Computed values

- ScZnAl (Imma): r2SCAN electronic DOS at the Fermi energy normalised by its fuller-side mean 1.38, average density of states on the fuller side 0.53 per eV per atom
- Lu$_2$NiCoO$_6$ (P2$_1$/c, monoclinic): HSE06 total magnetic moment per atom 0.30 μB/atom
- FeThTe$_3$ (Cmcm, orthorhombic): r2SCAN density 7.82 g/cc, formation energy ΔE$_{cp}$ relative to the most competing phases 76 meV per atom, E$_{coh}$ per atom 4.34 eV atom⁻¹
- K$_2$AgCuF$_6$ (R3, rhombohedral): HSE06 calculated minimum direct band gap 2.39 eV
- Cs2CuInBr6 (Fm-3m): HSEsol atomic volume 30.4 Å³ per atom
- Cs2Hg3Se4 (Ibam): PBE atomic volume 34.8 Å³ per atom
- ZrVW (P3m1, trigonal): PBE atomic volume 17.7 Å³ per atom
- BiMgO$_2$I (P4mm, tetragonal): HSE06 calculated minimum direct band gap 3.33 eV
- TaOsSn (F$\bar{4}$3m, cubic): PBE total magnetic moment per atom 0.00 μB/atom
- rock-salt MnO (Fm-3m), transition: Néel: r2SCAN+U fit to orders molecular-field Néel point (fit to ordered spin states) 147 K, paramagnetic Curie temperature θ$_p$ by total-energy mapping of magnetic orders -407 K, magnon band width W$_{mag}$ (fit to spin configurations) 26 meV, magnon velocity from energy mapping 10.1 km s⁻¹; vs expt.: Curie-Weiss temperature = -610 K (fcc)
- MnAcO$_3$ (Pm$\bar{3}$m, cubic): r2SCAN enthalpy of formation -3.02 eV atom⁻¹
- Heusler Fe$_2$VGa, spin polarisation off: r2SCAN density 8.50 g/cc, E$_{coh}$ per atom 4.34 eV atom⁻¹
- rhombohedral barium titanate (R3m, rhombohedral): G0W0 from r2SCAN smallest direct quasiparticle gap from G0W0 on top of r2SCAN 4.65 eV, difference between the direct and fundamental band gaps (G0W0 from r2SCAN) 0.40 eV; vs expt.: BaTiO3 (tetragonal, P4mm): smallest direct gap = 3.13 eV (single crystal, 298 K, from k^2 extrapolation, optical absorption edge)
- HfAuAl (P6$_3$mc, hexagonal): r2SCAN enthalpy of formation -0.62 eV atom⁻¹
- SrHfF$_6$ (Cmme, orthorhombic): HSE06 total magnetic moment per atom 0.00 μB/atom
- Ba2PdO2Br2 (I4/mmm): PBE density 5.70 g/cc, formation energy ΔE$_{cp}$ relative to the most competing phases 52 meV per atom, E$_{coh}$ per atom 4.20 eV atom⁻¹, DOS at the Fermi level 0.52 per eV per atom